Simulation summary

A Re-on-In substitution (Re_In) in In2Pt (space group Fm-3m) (substitution level 1/16) was studied in LDA, where its DOS within ~0.4 eV of E_F equals 0.478 states/eV per atom.